With PBEsol, we obtain for Y3NbO7 [Cmcm, No. 63] a computed band gap of 2.85 eV.

Calculations on In2BP2As [I-4m2] with r2SCAN yield a lattice constant a of 3.815 Å and a lattice constant c of 17.46 Å.

With PBEsol, we obtain for Tl2ZnGeSe4(100) surface [I-42m, No. 121] (4.0 Å film) a surface energy of 0.25 J/m².

Calculations on HfZrCN(11-20) surface [R3m, No. 160] (8.1 Å film) with PBE (remark: doubtful: it includes the strain energy of another functional's geometry) yield a surface energy of 3.09 J/m².

With PBEsol, we obtain for B4 MgO(10-10) surface (11.4 Å film) a computed band gap of 2.86 eV. In the lab, bulk MgO (phase not stated) shows a band gap of 7.8 eV (bulk value, approximate).

Calculations on a sheet of Mo2SeS3 with HSE03 yield a computed band gap of 1.92 eV.

With LAK, we obtain for Al4AsP3 [P-43m] an electron effective mass of 0.32 electron masses.

Calculations on TiSiC2(11-20) surface [R3m, No. 160] (6.3 Å film) with PBEsol yield a mean distance to the nearest neighbour of 1.876 Å, a distance between the film's outermost nuclei of 4.984 Å and a shortest distance between two atoms of 1.809 Å.